First-principles data

We ran DFT (r2SCAN) on lead indium gallium fluoride (PbInGaF6) in P312 and found that its number of 5p electrons per indium atom in filled states is 0.4, its centre of gravity of the occupied In 5p states with respect to the top of the valence band is -3.97 eV, its number of 4s electrons per gallium atom in filled states is 0.4, its centre of gravity of the occupied Ga 4s states with respect to the top of the valence band is -6.97 eV, its number of 4p electrons per gallium atom in filled states is 0.6 and its centre of gravity of the occupied Ga 4p states with respect to the top of the valence band is -5.12 eV.